At the GGA-PBE level, a neutral Ta monovacancy (site 1 of 2) in HfMgO8Ta2 in P2 (supercell of 24 atoms) shows a net spin moment of the cell of 5.002 μB and a largest spin moment on one atom of 0.762 μB.